{"formula": "diamond cubic Si", "sg": "Fd-3m", "case": "Ni at a substitutional site", "xc": "HSE06 hybrid DFT", "nearest-neighbour Ni–Si distance, charge state +1 [angstrom]": 2.29, "nickel displacement from the lattice site in the +1 charge state [angstrom]": 0.03}